rev-vdW-DF2 run on Sn adatom on a freestanding 2H-MoS2 monolayer (remark: not checked against measurements) finished: formation energy of the neutral defect relative to α-Sn = 2.07 eV
PBE0-D3(BJ) run on gaseous BiH2(NHMe) finished: permanent electric dipole moment = 1.15 D, energy of the highest occupied molecular orbital = -6.56 eV, calculated HOMO–LUMO gap = 5.73 eV, zero point energy = 173.9 kJ mol⁻¹, S° at T = 298 K = 326 J/(mol K), harmonic wavenumber of the strongest infrared band = 1754 cm^-1
HSE06 run on oxygen vacancy in amorphous InGaZnO4, mean over 6 sites with 1 In + 1 Ga + 2 Zn around the O site, Fermi level at the conduction band minimum, against ½O2 (remark: a learned potential made the glass; not checked against measurements; some of its traps are shallow in r2SCAN, and may ionise in a larger cell) finished: E_f (q = 0) = 3.73 eV
PBEsol run on the (33-62)[1-100] symmetric tilt grain boundary in hcp Ru (remark: the same calculation in r2SCAN missed its lab check) finished: σ_GB (grain boundary energy) = 2.047 J m⁻²